First-principles data

With r2SCAN meta-GGA, we obtain for an O atom (bonded to 1 Ga and 2 Zn; 3.20 Å from the defect) at interstitial H (charge -1; as H on metal; nearest metals Ga at 1.6 Å, Zn at 2.1 Å, In at 2.7 Å, Zn at 3.2 Å and Ga at 3.3 Å) in In-Ga-Zn oxide (amorphous, 1:3:6 metal atomic ratio) (remark: such values missed their lab check; a learned potential made the glass; usually not the lowest form at this charge; includes a lasting rearrangement of the glass) a ¹⁷O quadrupolar coupling constant C_Q of 4.69 MHz and an EFG tensor asymmetry of 0.31.
With LAK on r²SCAN geometries, we obtain for an O atom (bonded to 2 In, 1 Ga and 1 Zn; 3.10 Å from the defect) at interstitial H (charge -1; as H on metal; nearest metals Zn at 1.6 Å, Zn at 1.8 Å, Ga at 3.0 Å, Zn at 3.4 Å and Zn at 3.4 Å) in a-InGaZnO4 cooled at a rate of 3 × 10¹² K/s (remark: such values missed their lab check; a learned potential made the glass; usually not the lowest form at this charge; includes a lasting rearrangement of the glass) a ¹⁷O quadrupolar coupling constant C_Q of -2.46 MHz.
With HSE06 on r²SCAN geometries, we obtain for an O atom (bonded to 2 In and 1 Zn at 1.91 to 2.07 Å) in In-Ga-Zn oxide (amorphous, 3:1:2 metal atomic ratio) (quenched sample no. 1, free of defects) (remark: such values missed their lab check; a learned potential made the glass) a ¹⁷O quadrupolar coupling constant C_Q of 4.68 MHz.
With r²SCAN with semicore states, we obtain for an O atom (bonded to 1 In and 2 Ga at 1.84 to 2.09 Å) in In-Ga-Zn oxide (amorphous, 1:3:2 metal atomic ratio) (quenched sample no. 4, free of defects) (remark: such values missed their lab check; a learned potential made the glass) a ¹⁷O quadrupolar coupling constant C_Q of 5.54 MHz.
With r2SCAN meta-GGA, we obtain for an O atom (bonded to 4 In; 3.99 Å from the defect) at an O vacancy holding one H (charge +1; as H on metal; the missing O was bonded to 3 In; nearest metals In at 2.2 Å, In at 2.2 Å, In at 2.3 Å, In at 3.8 Å and In at 3.8 Å) in amorphous form of In2O3 (remark: such values missed their lab check; a learned potential made the glass) a ¹⁷O quadrupolar coupling constant C_Q of 2.41 MHz and an EFG tensor asymmetry of 0.24.
With r2SCAN meta-GGA, we obtain for an O atom (bonded to 1 In and 2 Ga; 3.54 Å from the defect) at interstitial H (charge -1; as a hydroxyl; nearest metals Ga at 2.4 Å, In at 2.4 Å, Zn at 2.5 Å, Zn at 2.7 Å and In at 3.1 Å) in amorphous In-Ga-Zn oxide (In:Ga:Zn = 2:2:1) (remark: such values missed their lab check; a learned potential made the glass; metals trap two of the electrons, and in HSE06 such forms are almost never as stable as charge +1; includes a lasting rearrangement of the glass) a ¹⁷O quadrupolar coupling constant C_Q of 5.50 MHz and an EFG tensor asymmetry of 0.11.
With HSE06 on r²SCAN geometries, we obtain for an O atom (bonded to 1 In, 1 Ga and 2 Zn; 3.19 Å from the defect) at an O vacancy (charge 0; the missing O was bonded to 1 In and 3 Zn; nearest metals Zn at 1.5 Å, Zn at 1.7 Å, Zn at 1.8 Å, In at 2.3 Å and Zn at 3.3 Å) in In-Ga-Zn oxide (amorphous, 1:1:4 metal atomic ratio) (remark: such values missed their lab check; a learned potential made the glass) a ¹⁷O quadrupolar coupling constant C_Q of 4.42 MHz.
With HSE06 on r²SCAN geometries, we obtain for an O atom (bonded to 3 In and 1 Zn; 2.83 Å from the defect) at interstitial H (charge -1; as H on metal; nearest metals Zn at 1.8 Å, In at 1.8 Å, In at 2.8 Å, Ga at 2.9 Å and In at 3.0 Å) in amorphous In-Ga-Zn oxide (In:Ga:Zn = 4:1:1) (remark: such values missed their lab check; a learned potential made the glass; usually not the lowest form at this charge) a ¹⁷O quadrupolar coupling constant C_Q of 2.51 MHz.
With LAK on r²SCAN geometries, we obtain for an O atom (bonded to 1 In, 1 Ga and 1 Zn; 2.67 Å from the defect) at an O vacancy holding one H (charge -1; as H on metal; the missing O was bonded to 1 In and 2 Ga; nearest metals Ga at 1.9 Å, In at 2.5 Å, Ga at 2.7 Å, In at 3.0 Å and In at 3.6 Å) in In-Ga-Zn oxide (amorphous, 1:2:1 metal atomic ratio) (remark: such values missed their lab check; a learned potential made the glass; metals trap two of the electrons, and in HSE06 such forms are almost never as stable as charge +1; includes a lasting rearrangement of the glass) a ¹⁷O quadrupolar coupling constant C_Q of 5.29 MHz.
With HSE06 on r²SCAN geometries, we obtain for an O atom (bonded to 1 In and 3 Zn; 2.98 Å from the defect) at an O vacancy (charge +2; the missing O was bonded to 2 In and 2 Zn; nearest metals In at 2.2 Å, Zn at 2.3 Å, Zn at 2.4 Å, In at 2.6 Å and Zn at 3.4 Å) in non-crystalline In-Zn oxide of metal composition In:Zn = 1:2 (remark: such values missed their lab check; a learned potential made the glass; includes a lasting rearrangement of the glass) a ¹⁷O quadrupolar coupling constant C_Q of -3.88 MHz.
Calculations on an O atom (neighbours Ga at 1.86 Å (which has 4 O), Ga at 1.94 Å (5 O), Ga at 2.13 Å (5 O), Zn at 2.17 Å (5 O); 3.79 Å from the defect) at an O vacancy holding one H (charge +1; as H on metal; the missing O was bonded to 1 In, 1 Ga and 2 Zn; nearest metals In at 1.9 Å, Zn at 2.0 Å, Zn at 2.1 Å, Ga at 2.2 Å and Ga at 3.6 Å) in In-Ga-Zn oxide (amorphous, 2:1:1 metal atomic ratio) with HSE06 on r²SCAN geometries (remark: such values missed their lab check; a learned potential made the glass) yield a ¹⁷O quadrupolar coupling constant C_Q of 3.90 MHz and an EFG tensor asymmetry of 0.30.
With HSE06 on r²SCAN geometries, we obtain for an O atom (bonded to 2 In, 1 Ga and 1 Zn; 3.24 Å from the defect) at an O vacancy holding one H (charge -1; as H on metal; the missing O was bonded to 3 In and 1 Ga; nearest metals Ga at 2.0 Å, In at 2.3 Å, In at 2.3 Å, In at 2.8 Å and Zn at 3.5 Å) in In-Ga-Zn oxide (amorphous, 3:2:1 metal atomic ratio) (remark: such values missed their lab check; a learned potential made the glass; it may ionize in a larger cell; metals trap two of the electrons, and in HSE06 such forms are almost never as stable as charge +1; includes a lasting rearrangement of the glass) a ¹⁷O quadrupolar coupling constant C_Q of -4.10 MHz.
Calculations on an O atom (bonded to 3 In; 3.43 Å from the defect) at an O vacancy (charge 0; the missing O was bonded to 3 In and 1 Ga; nearest metals In at 1.7 Å, Ga at 1.7 Å, In at 2.6 Å, In at 2.8 Å and In at 3.5 Å) in amorphous In-Ga-Zn oxide (In:Ga:Zn = 3:1:1) with LAK on r²SCAN geometries (remark: such values missed their lab check; a learned potential made the glass) yield a ¹⁷O quadrupolar coupling constant C_Q of 5.31 MHz.
Calculations on an O atom (bonded to 3 Ga; 3.89 Å from the defect) at an O vacancy (charge +2; the missing O was bonded to 2 Ga; nearest metals Ga at 2.4 Å, Ga at 2.7 Å, Ga at 3.0 Å, Ga at 3.3 Å and Ga at 3.5 Å) in amorphous form of Ga2O3 with LAK on r²SCAN geometries (remark: such values missed their lab check; a learned potential made the glass) yield a ¹⁷O quadrupolar coupling constant C_Q of 4.72 MHz.
With r²SCAN with semicore states, we obtain for an O atom (bonded to 2 Ga and 1 Zn at 1.83 to 2.00 Å) in In-Ga-Zn oxide (amorphous, 1:1:2 metal atomic ratio) (quenched sample no. 3, free of defects) (remark: such values missed their lab check; a learned potential made the glass) a ¹⁷O quadrupolar coupling constant C_Q of 6.03 MHz.
With HSE06 on r²SCAN geometries, we obtain for an O atom (bonded to 1 In and 3 Zn; 3.40 Å from the defect) at interstitial H (charge -1; as H on metal; nearest metals In at 1.8 Å, In at 2.1 Å, Zn at 2.3 Å, In at 3.2 Å and In at 3.3 Å) in amorphous In-Ga-Zn oxide (In:Ga:Zn = 5:1:3) (remark: such values missed their lab check; a learned potential made the glass; usually not the lowest form at this charge; includes a lasting rearrangement of the glass) a ¹⁷O quadrupolar coupling constant C_Q of -2.43 MHz.
Calculations on an O atom (bonded to 2 Ga and 1 Zn; 2.87 Å from the defect) at an O vacancy (charge +2; the missing O was bonded to 2 Ga and 1 Zn; nearest metals Zn at 2.1 Å, Ga at 2.3 Å, Ga at 2.8 Å, Zn at 3.1 Å and In at 3.1 Å) in In-Ga-Zn oxide (amorphous, 2:1:2 metal atomic ratio) with LAK on r²SCAN geometries (remark: such values missed their lab check; a learned potential made the glass) yield a ¹⁷O quadrupolar coupling constant C_Q of 5.25 MHz.
Calculations on an O atom (of a hydroxyl; neighbours Zn at 1.92 Å (which has 4 O), Zn at 2.07 Å (4 O), Zn at 2.09 Å (4 O); H at 0.997 Å; 1.0 Å from the defect) at interstitial H (charge +1; as a hydroxyl; nearest metals Zn at 2.3 Å, Zn at 2.4 Å, Zn at 2.5 Å, Zn at 2.7 Å and Zn at 3.0 Å) in non-crystalline Ga-Zn oxide of metal composition Ga:Zn = 1:5 with r2SCAN meta-GGA (remark: such values missed their lab check; a learned potential made the glass) yield a ¹⁷O quadrupolar coupling constant C_Q of -4.33 MHz and an EFG tensor asymmetry of 0.76.
Calculations on an O atom (bonded to 3 In and 1 Zn; 3.16 Å from the defect) at an O vacancy (charge +2; the missing O was bonded to 3 In; nearest metals In at 2.1 Å, In at 2.3 Å, In at 2.5 Å, In at 2.9 Å and In at 3.4 Å) in In-Ga-Zn oxide (amorphous, 10:1:1 metal atomic ratio) with LAK on r²SCAN geometries (remark: such values missed their lab check; a learned potential made the glass) yield a ¹⁷O quadrupolar coupling constant C_Q of -2.60 MHz.
With HSE06 on r²SCAN geometries, we obtain for an O atom (bonded to 3 In and 1 Zn at 1.99 to 2.20 Å) in non-crystalline In-Zn oxide of metal composition In:Zn = 2:1 (quenched sample no. 1, free of defects) (remark: such values missed their lab check; a learned potential made the glass) a ¹⁷O quadrupolar coupling constant C_Q of 1.83 MHz.
Calculations on an O atom (bonded to 2 In and 1 Ga; 3.16 Å from the defect) at an O vacancy holding one H (charge +1; as H on metal; the missing O was bonded to 3 In; nearest metals In at 2.0 Å, In at 2.2 Å, In at 2.5 Å, Ga at 3.4 Å and In at 3.4 Å) in non-crystalline In-Ga oxide of metal composition In:Ga = 1:1 with LAK on r²SCAN geometries (remark: such values missed their lab check; a learned potential made the glass; the sign means little, as η is near 1) yield a ¹⁷O quadrupolar coupling constant C_Q of -4.61 MHz.
Calculations on an O atom (bonded to 3 In and 1 Ga; 2.44 Å from the defect) at interstitial H (charge +1; as a hydroxyl; nearest metals In at 2.5 Å, In at 2.6 Å, Ga at 2.6 Å, In at 2.6 Å and In at 2.7 Å) in non-crystalline In-Ga oxide of metal composition In:Ga = 2:1 with HSE06 on r²SCAN geometries (remark: such values missed their lab check; a learned potential made the glass) yield a ¹⁷O quadrupolar coupling constant C_Q of 1.60 MHz.
With LAK on r²SCAN geometries, we obtain for an O atom (bonded to 3 Ga; 2.22 Å from the defect) at an O vacancy holding two H (charge +2; as one H on metal and a hydroxyl; the missing O was bonded to 3 Ga; nearest metals Ga at 1.6 Å, Ga at 2.0 Å, Ga at 2.3 Å, Zn at 3.1 Å and Ga at 3.2 Å) in non-crystalline Ga-Zn oxide of metal composition Ga:Zn = 2:1 (remark: such values missed their lab check; a learned potential made the glass) a ¹⁷O quadrupolar coupling constant C_Q of 5.15 MHz.
Calculations on an O atom (bonded to 3 Ga; 2.12 Å from the defect) at an O vacancy (charge +2; the missing O was bonded to 2 Ga and 1 Zn; nearest metals Ga at 2.0 Å, Zn at 2.4 Å, Ga at 2.9 Å, Ga at 3.0 Å and Ga at 3.1 Å) in amorphous Ga-Zn oxide (Ga:Zn = 5:1) with r2SCAN meta-GGA (remark: such values missed their lab check; a learned potential made the glass; includes a lasting rearrangement of the glass) yield a ¹⁷O quadrupolar coupling constant C_Q of 4.82 MHz and an EFG tensor asymmetry of 0.33.